Simulation summary

At the DFT-r2SCAN level, migration of the Na interstitial in magnesium monoxide (path: the lowest for long-range travel, charge +1) (remark: a rival form or path lies close; not checked against measurements) shows a ΔP_min, lowest principal value of the transition-state elastic dipole tensor less the orientational average of the ground-state one (P > 0 for expansion) of -16.2 eV, an intermediate principal value of the saddle-point elastic dipole tensor relative to the orientation-averaged ground state (positive = expansive) of 9.4 eV and a largest principal value of the saddle-point elastic dipole tensor relative to the orientationally averaged ground-state dipole tensor (positive for lattice expansion) of 13.2 eV.
At the r2SCAN+rVV10 level, a 3-atom Mo cluster on clean beta-phase Mo2N(001) (lowest form found, unreacted with the surface) (remark: this method missed its lab check; rests on an intact structure that is metastable against reacting with the surface; the program warned about an electronic state; the slab's magnetism may be an artefact) shows a detachment energy of one atom to an isolated adatom of 1.12 eV.
According to RPBE//rev-vdW-DF2, the step in which adsorbed RhCl(CO)2 and adsorbed AlI2 react to give adsorbed Rh(CO)2 and adsorbed AlClI2 on Al/Rh-terminated RhAl(110) (remark: this method puts whole depositions too far uphill; a pose with a barely broken bond is lower) has a ΔE of reaction with adsorbates at infinite separation of -0.73 eV.
According to scalar-relativistic r2SCAN, an isolated S⁰–Zn⁰ atom pair (lowest electronic state found, spin-unrestricted) has a net number of unpaired spins at a separation of 1.8 Å of 0.00 and a net number of unpaired spins at a separation of 2 Å of 0.00.
At the one-shot HSE06 on r2SCAN+rVV10 orbitals and geometries level, a free-standing (101) film of 8 cation layers cut from polar orthorhombic (Pca21) Hf0.5Zr0.5O2 (polar axis c, Hf and Zr in alternate planes, with 2 × (O replaced by 2 F) on each face per 37 Å² cell) (remark: not checked against measurements) shows a bulk energy of the parent phase with respect to monoclinic P21/c bulk of 66.1 meV per cation.
According to DFT-r2SCAN, the Fe_Hf defect in monoclinic hafnium(IV) oxide (in its lowest form at each charge) (remark: the spin is unsure; not checked against measurements) has a (0/-) acceptor level above the valence band of 0.60 eV, a pressure derivative of the (0/-1) level position above the valence-band maximum of 12 meV/GPa and a pressure derivative of the (0/-1) level depth below the conduction-band minimum of -6 meV/GPa.
At the r2SCAN+rVV10 level, a ferroelectric o-phase (Pca21) Hf0.5Zr0.5O2 (001) layer between two grounded Ti-terminated TiC (111) contacts (8 cation planes thick, ordered alloy, rock-salt TiC strained to fit the film, abrupt single-domain model, polarization counted from cubic fluorite) (remark: this method missed its lab check; includes any change in the interface's bonding) shows a Φ_n(P away from electrode) − Φ_n(P toward electrode) of 0.26 eV, an n-type Schottky barrier shift for P away from the electrode relative to P toward it, rescaled to a thick ferroelectric layer of 0.29 eV and an effective electrode screening length (λ_eff) of 0.024 Å.
According to a mean-field microkinetic model on optB88-vdW//rev-vdW-DF2 (worse than guessing on published processes), thermal ABC-type ALD of NiAl (A = Ni(PF3)4, B = Al(CH3)3, C = H2) on Al/Ni-terminated NiAl(110) (doses: 10 Pa for 2 s then 100 Pa for 10 s then 100 Pa for 10 s, with 5 s purges) (remark: this model missed its lab check; no growth of NiAl, with solid C favoured; that may be false, as this functional puts deposition too far uphill) has a net per-cycle Al growth at 100 °C of 0.00 atoms/nm², a net per-cycle Ni growth at 100 °C of 0.00 atoms/nm², a net per-cycle Al growth at 200 °C of 0.00 atoms/nm², a net per-cycle Ni growth at 200 °C of 0.00 atoms/nm², a net per-cycle Al growth at 300 °C of 0.00 atoms/nm² and a net per-cycle Ni growth at 300 °C of 0.00 atoms/nm².